{"formula": "H2NbSbO6", "sg": "R-3", "xc": "PBE", "electron band mass [m_e]": 0.90}
{"formula": "zinc-blende CdS", "case": "under biaxial strain of -1.5% in the (111) plane", "xc": "LDA", "electron band mass [m_e]": 0.09, "measured": "unstrained CdS (wurtzite, P63mc): electron mass 0.21 m_e (300 K)"}
{"formula": "GeSi3", "sg": "P3m1, no. 156", "case": "under biaxial strain of +1.2% in the (0001) plane", "xc": "GLLB-SC", "electron band mass [m_e]": 0.29}
{"formula": "CaGaSiH", "sg": "P3m1, no. 156", "case": "in the CaGaGeH lattice", "xc": "r2SCAN", "electron band mass [m_e]": 0.26}